Simulation summary

1. non-crystalline InGaZnO₄ formed by cooling at 270 kelvin per picosecond, O atom (bonded to 2 In and 1 Ga at 1.87 to 2.15 Å), defect-free quenched configuration #7: HSE06 on r²SCAN geometries (remark: such values missed their lab check; a learned potential made the glass) electric quadrupole coupling constant C_Q of the O-17 nucleus 5.54 MHz